compound  symmetry  method  computed least direct gap [eV]
YAgMo2O8  I-4m2  r²SCAN  2.08